Task: estimate the HSE06 on r2SCAN geometries result for an In atom (bonded to 5 O; 3.84 Å from the defect) at an O vacancy holding one H (charge -1; as H on metal; the missing O was bonded to 1 In, 1 Ga and 1 Zn; nearest metals Zn at 1.5 Å, Ga at 1.9 Å, In at 2.2 Å, Zn at 2.7 Å and In at 3.1 Å) in amorphous InGaZnO4 of low density (5.24 g/cm³) (remark: such values missed their lab check, which had only other elements; a learned potential made the glass; metals trap two of the electrons, and in HSE06 such forms are almost never as stable as charge +1).
Answer: indium-115 quadrupolar coupling C_Q 267 MHz